1. SrMgAu (P4/nmm, no. 129): r²SCAN luminous transmittance of a 10 nm thick film 36 %, width of the hyperbolic frequency range 0.00 eV, average interband ε₂ between 800 and 2500 nm 23
2. Zr4ON3 (Cmmm): r²SCAN Zr 4d projected DOS at the Fermi level (states/eV per Zr atom) 0.57, O 2p projected DOS at the Fermi level (states/eV per O atom) 0.068, N 2p projected DOS at the Fermi level (states/eV per N atom) 0.091
3. Ca$_{4}$Y$_{3}$S$_{8}$ (C2/m, no. 12): r²SCAN real part ε$_{1}$ of the complex permittivity for 633 nm light 4.1, imaginary part of the dielectric constant at a wavelength of 633 nm 0.23
4. Ti5NbPt6 (Cmmm): r²SCAN average net Bader charge per Ti atom 1.40 e, average net Bader charge per Nb atom 1.02 e, average net Bader charge per Pt atom -1.34 e